First-principles data

formula; symmetry; system; functional; calculated direct band gap [eV]
AlBN2; Cm; +1% biaxial strain in the (010) plane; HSE12; 4.354